With r2SCAN + a Boltzmann size-effect model, we obtain for MgZn2-type CdCu2 ((11-20) top surface, current in that plane and perpendicular to [0001], single crystal with fully diffuse surfaces) (remark: not checked against measurements; its bulk resistivity comes from a calculation that missed its lab check) a line resistivity at 295 K (5 nm CD, aspect ratio 1) of 24.9 μΩ-cm, a line resistivity at 295 K (10 nm CD, aspect ratio 1) of 15.5 μΩ-cm and a line resistivity at 295 K (20 nm CD, aspect ratio 1) of 10.7 μΩ-cm.

Calculations on Heusler AlHfNi2 (space group Fm-3m, no. 225) ((111) top surface, current in that plane and perpendicular to [10-1], single crystal with fully diffuse surfaces) with r2SCAN + a Boltzmann size-effect model (remark: not checked against measurements; its bulk resistivity comes from a calculation that missed its lab check) yield a line resistivity at 295 K (5 nm CD, aspect ratio 1) of 59.8 μΩ-cm, a line resistivity at 295 K (10 nm CD, aspect ratio 1) of 48.6 μΩ-cm and a line resistivity at 295 K (20 nm CD, aspect ratio 1) of 43.3 μΩ-cm.

Calculations on L21 Zn2AuAg ((111) top surface, current in that plane and perpendicular to [10-1], single crystal with fully diffuse surfaces) with r2SCAN + a Boltzmann size-effect model (remark: not checked against measurements; its bulk resistivity comes from a calculation that missed its lab check) yield a line resistivity at 295 K (5 nm CD, aspect ratio 1) of 22.1 μΩ-cm, a line resistivity at 295 K (10 nm CD, aspect ratio 1) of 14.3 μΩ-cm and a line resistivity at 295 K (20 nm CD, aspect ratio 1) of 10.3 μΩ-cm.

With RPBE + a Boltzmann size-effect model, we obtain for hexagonal Ti5Si3 (averaged over orientations, single crystal with fully diffuse surfaces) (remark: not checked against measurements; its bulk resistivity comes from a calculation that missed its lab check) a line resistivity at 295 K (5 nm CD, aspect ratio 1) of 101 μΩ-cm, a line resistivity at 295 K (10 nm CD, aspect ratio 1) of 76.4 μΩ-cm, a line resistivity at 295 K (20 nm CD, aspect ratio 1) of 64.8 μΩ-cm and a line resistivity at 295 K (50 nm CD, aspect ratio 1) of 58.4 μΩ-cm.